Crystal; Case; Method; Remark; Result
MgCl₂ (101̄4); ligand transfer Cl* + Htfac → tfac* + HCl (tfac = trifluoroacetylacetonate), which hands tfac to a top Mg atom (originally bonded to 5 Cl), 1.56 nm² surface cell; rev-vdW-DF2//r2SCAN+rVV10; "not checked against measurements; includes a rearrangement after desorption"; desorption energy of the volatile product -0.22 eV
amorphous Si₂N₂O surface with 1.7 NH₂/nm², 3.4 OH/nm² and 3.4 NH/nm²; "etch step (*NH)(*O)SiF2 + HF(g) + HF(g) → (*NH)SiF3 + *OH + HF(g) (HF breaking the Si-O back bond, with a second HF as the proton's relay; once the site has reacted with 1 HF), at the Si coordinated before reaction to two F (1.58, 1.60 Å), one O (1.62 Å) and one N (1.68 Å), the 1.62 Å bond breaking, 1.18 nm² cell"; r2SCAN+rVV10; "not checked against measurements; a better way to the gas may need less; its edge-sharing tetrahedra may be unusually reactive; one patch of a glass that a learned potential made; one site of one small amorphous model; the surface is metastable, as it has a lower form"; desorption energy E_des of the volatile product 0.73 eV